DFT results

4H-SiC, arsenic on the silicon site paired with vanadium on the silicon site, hk configuration on Si sites, total magnetic moment 1 μ_B for q = +1 and 2 μ_B for q = 0 | HISS (remark: such values missed their lab check) | vertical emission energy for radiative capture of an electron by the defect in charge state +1: 1.71 eV | vertical electron photoionization energy of the defect in charge state 0: 2.56 eV | photon energy of vertical emission on hole capture at charge 0, if radiative: 1.12 eV | vertical photoionization energy for hole emission from charge state +1: 1.97 eV
amorphous In-Zn oxide (In:Zn = 1:3), Zn atom (bonded to 4 O; 3.94 Å from the defect) at an O vacancy (charge +2; the missing O was bonded to 1 In and 3 Zn; nearest metals Zn at 2.4 Å, In at 2.4 Å, Zn at 2.5 Å, Zn at 2.7 Å and Zn at 2.9 Å) | r2SCAN meta-GGA (remark: such values missed their lab check; a learned potential made the glass; the sign means little, as η is near 1) | ⁶⁷Zn quadrupolar coupling constant C_Q: -22.2 MHz | quadrupolar asymmetry: 0.90
a-GaZnO (Ga:Zn = 1:1), O atom (bonded to 1 Ga and 3 Zn at 1.86 to 2.01 Å), pristine, quenched model 8 | r2SCAN with semicore states (remark: such values missed their lab check; a learned potential made the glass; the sign means little, as η is near 1) | ¹⁷O C_Q: 2.41 MHz
Si2N2O (Cmc21), Al on Si's site next to a vacancy of O, in its lowest form at each charge | r2SCAN meta-GGA (remark: not checked against measurements) | relaxation volume at charge -1, Fermi level at the top of the valence band: 2.4 Å^3 | relaxation volume at charge -1, Fermi level at the bottom of the conduction band: -8.3 Å^3 | formation energy shift per percent of tensile biaxial (001) strain, q = -1, at EF = EV: 28 meV/% | strain coefficient of the formation energy for uniaxial stress along [100], tension positive, charge state q = -1, EF = VBM: 59 meV/%
single Mo atom adsorbed on monolayer 1T-PtSe2 | r2SCAN+rVV10 (remark: the adatom is metastable, as it's lower once it enters or rearranges the surface) | d_min(adatom–Se) at the lowest-energy adsorption site: 2.46 Å | elevation above the unadsorbed surface's outermost atom at the energetically lowest site: 0.17 Å | Bader charge in the most favourable adsorption site: 1.15 e | adatom local spin magnetic moment, magnitude, by Hirshfeld analysis at the energetically most favourable site: 1.67 μ_B
saturated AlN(10-10) with one Al–NH2 bond per topmost Al and one N–H bond per topmost N, band of the rock of NH2 bonded to Al (mixed with the wag of NH2 bonded to Al; the lower in wavenumber of 2 such; one mode per cell) at the reacting site after the step N-H* + Hf(NMe2)4 → N-Hf(NMe2)3* + HNMe2, simulation cell of 0.9 nm² | rev-vdW-DF2 (remark: not checked against measurements; the product may have lower forms; less sure, as it couples to atoms that were held) | infrared band strength per cell for out-of-plane polarisation: 0.1 km/mol
Ge(111):H (1 H per top Ge), etch step F2(g) → F (on a further Ge) + F (on the site's neighbour Ge and the site's own Ge), with the surface's Ge-Ge (the named bond) parted (the first reaction of F2 near the Ge-Ge back bond of (*Ge)2GeF2; once the site has reacted with 1 HF), in-plane cell area of 1.25 nm² | HSE06-D3(BJ)//r2SCAN+rVV10 (remark: not checked against measurements) | energy change on forming the product from the separated reactants: -4.24 eV
a-Ni45Al30O25, melt-quenched, collinear FM start, phonons neglected, parallel-resistor sum over the spin channels | PBEsol + Kubo-Greenwood (remark: this method missed its lab check on glasses; spin mixing could raise it; its elements have begun to separate, so it may depend on the cell's size; a learned potential made the glass) | residual resistivity: 227 micro-ohm cm